{"compound": "Hg6TeS3Se2", "system": "sheet, +1.6% biaxial strain in its plane", "method": "DFT (PBEsol)", "directional harmonic mean hole mass ⟨1/m_h*⟩⁻¹ [m_e]": 0.248, "strain energy per atom [meV per atom]": 1.777, "avg. in-plane σ_2D (tension > 0) [N/m]": 0.646}